Computed values

Crystal; Space group; Case; Method; Energy relative to the R3m ordering with 20% unlike pairs [meV/atom]
Ge4SSeTe2; R3m; R3m order with 10% unlike pairs; PBEsol; 1.247
Al5N2PAs2; R3m; R3m order with 40% unlike pairs; MACE-MPA-0 (machine-learned potential); -10.80